- amorphous InGaZnO₄ with a low mass density of 4.75 g cm⁻³, Ga atom (with a share of the trapped electrons; neighbours O at 1.83, 1.88 and 1.88 Å; nearest metal In at 2.74 Å; 6.31 Å from the defect) at interstitial H (charge -1; as a hydroxyl; nearest metals In at 2.7 Å, In at 2.8 Å, In at 2.8 Å, Ga at 2.8 Å and Ga at 2.9 Å): LAK ΔSCF on r2SCAN geometries (remark: not checked against measurements; a learned potential made the glass; it may ionize in a larger cell; metals trap two of the electrons, and in HSE06 such forms are almost never as stable as charge +1; includes a lasting rearrangement of the glass; without the cell's charged background, about 0.2 eV higher per unit of positive charge) ΔEB(Ga 2p) with respect to the pristine-film Ga average -0.68 eV